Calculated properties

| Compound | Symmetry | System | Functional | Remark | Result |
|---|---|---|---|---|---|
| RuRh3(0001) surface | P63/mmc, No. 194 | 8.6 Å film | HISS | - | E_vac − E_F 5.13 eV |
| 2H-copper aluminum oxide | - | point defect Au(Al), 1 in 8 | HLE17 | doubtful | M_tot per cell 2.002 μB; largest local magnetic moment (spin contribution) 0.716 μB |
| Fe3Co(100) surface | P4/nmm, No. 129 | 5.6 Å film | PBEsol | - | E_surf 3.01 J m-2 |
| Sc2TiZn3 | P4/mmm, No. 123 | - | SOGGA | doubtful: it includes the strain energy of another functional's geometry | formation energy per atom -0.29 eV/atom |
| Hf2ZrTiO8 | C2/m | - | HSE06 | - | calculated maximum bandgap in the neighbourhood of the Fermi energy 4.167 eV; calculated E_gap (HOMO-LUMO) 4.167 eV |
| Y2Co4Si3P | P4mm, No. 99 | point defect Ni(Co) (next to 4 Si), 1 in 16 | PBEsol | - | cell length a 3.817 angstrom; lattice parameter c 9.592 angstrom; average distance from the dopant site to its 4 nearest neighbors 2.267 angstrom; ΔV_atom/V_atom 0.110 % |
| Sc3In2Al3N8 | P3m1, No. 156 | point defect Lu(Sc) (site 2 of 3), 8.33% Lu | r2SCANh+SOC | - | calculated maximum bandgap in the neighbourhood of the Fermi energy 2.429 eV; calculated E_gap (HOMO-LUMO) 2.429 eV |
| In3PAs2 | Imm2, No. 44 | - | SevenNet-0 (machine-learned potential) | without LO-TO splitting | top zone-centre optical mode 288 cm^-1 |